Computed values

Al2O3 (amorphous, 7.2 surface F per nm²), surface O atom (bonded to 2 Al, and to Si of the adsorbate; 2.1 Å below the adsorbate-free surface's top heavy atom) beside reacted SiF4 (split into F3Si (on Al, F and O) and F (on Al)), coverage = 0.90/nm2
functional: r²SCAN+rVV10
remark: one small patch, and a learned potential made the glass; the surface is metastable, as it has a lower form; other products may be lower
shortest bond length O-Al: 1.82 Å
longest bond length O-Al: 1.99 Å
bond length O-Si (to the adsorbate): 1.66 Å